DFT results

| formula | symmetry | system | functional | remark | electronic DOS in a window of about ±0.4 eV centered on the Fermi energy [states/eV per atom] |
|---|---|---|---|---|---|
| infinite-layer SrCuO2 | P4/mmm | Li substituting for Cu, 1 in 8 | PBEsol | doubtful: the cells may be in different spin or electronic states, so their differences needn't come from the stated change | 0.213 |